First-principles data

crystal; symmetry; method; remark; result
NpInK2O6; Fm-3m; HSE; -; "calculated Eg^dir 2.88 eV; calculated SOC-corrected band gap 2.43 eV; calculated direct band gap with SOC 2.46 eV"
MoPa2O6; I4/mmm; r²SCAN; -; enthalpy of formation -3.17 eV per atom
Pu3UY2N6; C2/m; HSE; HSE06 closes the semilocal gap, though in our runs on magnetic salts it nearly always widened so narrow a gap, so its electrons may have settled in another state; calculated band-gap energy 0.00 eV
Sr2OCN2; R-3m; r2SCAN shifted to the HSE06 gap; -; "threshold energy for direct absorption of 1 per micrometer 5.08 eV; calculated onset–gap separation (E_onset − E_gap) 0.17 eV; threshold energy for direct absorption of 10 per micrometer 5.42 eV; absorption coefficient at 589 nm from direct transitions 0.00 per μm; η_max of an ideal 0.5 μm thick solar cell (direct transitions only) 0.0 %"